BFO (BiFeO₃) (No. 160) / TPSS / magnetization M: 0.96 Bohr magnetons per atom; vs expt.: BiFeO3 (perovskite): saturation moment per atom 0.01 μB (in a saturating field, 5 K, weak ferromagnetism of canted antiferromagnet, epitaxial film, SQUID magnetometry)
GeSiS4 (I-4), +2.4% uniaxial strain along [110] / DFT (PBE) / c: 8.782 Å / density: 2.567 g cm⁻³ / average nearest-neighbor distance: 2.168 Å / distance from sulfur to the closest atom in its first coordination shell: 2.149 Å / maximum first-shell bond length around sulfur: 2.262 Å / mean lateral strain ε_lat: -0.519 %
WMo₃Se₈ (No. 25), (010) in-plane biaxial strain of -3.6% / rev-vdW-DF2 / atomic volume: 19.5 Å3/atom
W₂MoC₂Si (No. 38), sheared by +2.25% between the [001] and [010] axes / DFT (PBE) / average nearest-neighbor distance: 2.256 Å / distance from tungsten to the closest atom in its first coordination shell: 2.188 Å / maximum first-shell bond length around tungsten: 2.218 Å